Task: estimate the HSE06 result for Ba2Mn2As2O in C2/m.
Answer: computed least direct gap 1.62 eV

Task: estimate the r2SCAN result for Mo2CrPd8 in C2/m, No. 12.
Answer: resistivity times mean free path along worst axis 21.3 ×10⁻¹⁶ Ω m²